First-principles data

r²SCAN gives orthorhombic VRu₂ intermetallic (No. 71) (+1.6% biaxial strain in the (100) plane) a min. optical phonon freq. at Γ (imag. as negative) of 70.59 1/cm.
r2SCAN+D3(BJ) predicts that Ba2LaTaSe6 (R-3) has a min. optical phonon freq. at Γ (imag. as negative) of 32.01 1/cm.
MACE-MPA-0 (machine-learned potential) predicts that monoclinic SrMgTi₂SnO₈ (No. 8) has a min. optical phonon freq. at Γ (imag. as negative) of -104.5 1/cm.
SevenNet-0 (machine-learned potential) predicts that orthorhombic strontium manganese oxide (Sr₂MnO₃) (No. 71) (+0.5% uniaxial strain along [010]) has a min. optical phonon freq. at Γ (imag. as negative) of 73.96 1/cm.
r2SCAN+D3(BJ) predicts that monoclinic CsRbTlInO₄ (No. 10) has a min. optical phonon freq. at Γ (imag. as negative) of 62.47 1/cm, a mean clamped-ion dielectric constant of 4.411 and a mean long-wavelength refractive index of 2.100.
HSE06 predicts that MgZr3P (Pm-3m) has a min. optical phonon freq. at Γ (imag. as negative) of 64.97 1/cm.
r²SCAN gives monoclinic zirconium indium gallium nitride (Zr₆InGa₂N₃) (No. 12) a min. optical phonon freq. at Γ (imag. as negative) of 81.79 1/cm.
PBEsol predicts that tetragonal MoRh intermetallic (No. 123) has a min. optical phonon freq. at Γ (imag. as negative) of 152.1 1/cm, a phonon-limited basal-plane resistivity at 300 K of 6.327 μΩ cm, a c-axis resistivity due to electron-phonon scattering at 300 K of 6.164 μΩ cm, a total EPC strength λ of 0.338 and an electron MFP at 300 K of 13.56 nm.